compound  symmetry  case  method  ionization potential [eV]
Ge2BiSbTe5  Cm  (010) surface, 6.2 Å film  DFT (PBE)  4.6